Simulation summary

[CCSD(T)//ωB97X-D3(BJ)] gas-phase dissociation TiCl3(NHMe) → TiCl3 + NHMe (remark: not checked against measurements; some of this molecule's thresholds have a large triples correction): bond dissociation energy at 0 K = 3.50 eV
[r2SCAN] diamond cubic Si, In at a substitutional site adjacent to interstitial O (In_Si–O_i), charge +1, Cs symmetry, atom: the defect's O, with 2 Si as neighbours (remark: the structure may be metastable in r2SCAN): highest single-atom vibrational wavenumber with all other atoms frozen = 856 cm⁻¹, Einstein wavenumber along the intermediate principal axis (all other atoms fixed) = 306 cm⁻¹, single-atom vibrational frequency in the softest direction with all other atoms frozen = 186 cm⁻¹